Computed values

[DFT-PBE] YNaSe₂ (space group R3̄m), (0001) in-plane biaxial strain of -2.4%: strain energy = 9.600 meV atom⁻¹, half-trace of the in-plane stress tensor (compression negative) = -2.524 GPa
[PET-OMat-S (machine-learned potential)] hcp Hf, +1.5% [0001]/[112̄0] shear strain: strain energy = 0.751 meV atom⁻¹, τ = 0.748 GPa